formula; space group; system; theory; remark; surface energy [J m⁻²]
NiAgCu2(11-20); R-3m, #166; 5.2 Å film; PET-OMat-S (machine-learned potential); -; 1.4
Co2Ni2GeSi3(110); Fmm2, #42; 4.4 Å film; r²SCAN; doubtful: it includes the strain energy of another functional's geometry; 1.2
ordered YTe0.5Se0.5(110); P4mm, #99; 8.7 Å film; PET-OMAD-S (machine-learned potential); doubtful; 0.4
ScZrSnC; P-6m2; (11-20) surface, 6.7 Å film; PET-OMAD-S (machine-learned potential); -; 1.8
Ag4Al3(100); Immm, #71; 6.1 Å film; LDA; doubtful: it includes the strain energy of another functional's geometry; 1.2
Nb5Ir4Pd; P4/mmm; (101) surface, 8.4 Å film; GGA-PBEsol; -; 2.9
TiPd2In(10-10); P6_3/mmc, #194; 7.6 Å film; HSE; doubtful: it includes the strain energy of another functional's geometry; 1.7
ordered InP0.5Sb0.5(110); I-42d, #122; 4.4 Å film; PET-OMat-S (machine-learned potential); -; 0.4
MnGaSn(001); I4/mmm, #139; 18.3 Å film; GGA-PBEsol; -; 1.0
ordered In0.4Al0.6Sb(100); I-4m2, #119; 6.7 Å film; r²SCAN; -; 0.6
CeSb(001); Fm-3m, #225; 9.4 Å film; PBEsol+SOC; -; 0.7
FePt5(101); P4/mmm, #123; 8.0 Å film; r²SCAN; doubtful: it includes the strain energy of another functional's geometry; 1.9
Rb3CrH6; Fm-3m; (110) surface, 6.2 Å film; GGA-PBEsol; -; 0.3
TlCuBiCl6(100); C2, #5; 10.4 Å film; GAM; doubtful: it includes the strain energy of another functional's geometry; 0.2
Mg3HfAu4(110); P4/mmm, #123; 4.6 Å film; r²SCAN; -; 1.1
FeSeS(010); P2_1/c, #14; 8.3 Å film; PBEsol+U; doubtful: it includes the strain energy of another functional's geometry; 1.1
La3Co(001); Pnma, #62; 13.0 Å film; SevenNet-0 (machine-learned potential); -; 0.6
MgTi2Ga2; P4/mbm; (100) surface, 3.5 Å film; r²SCAN; -; 1.8
Hf4NbC2N3(110); I4mm, #107; 9.0 Å film; optPBE-vdW; doubtful: it includes the strain energy of another functional's geometry; 1.7
Ba2AuO2I(11-20); R-3m, #166; 6.5 Å film; rev-vdW-DF2; doubtful: it includes the strain energy of another functional's geometry; 0.5
BaCa2Mg2Sn2(10-11); R-3m, #166; 4.3 Å film; GGA-PBEsol; -; 0.8
BaSbAsO6(11-20); P312, #149; 5.1 Å film; BEEF-vdW; doubtful: it includes the strain energy of another functional's geometry; 0.7
Pd5Se(100); C2/m, #12; 15.4 Å film; GGA-PBEsol; -; 1.5
Co2ZnGe(110); P4/mmm, #123; 6.0 Å film; HISS; doubtful: it includes the strain energy of another functional's geometry; 1.6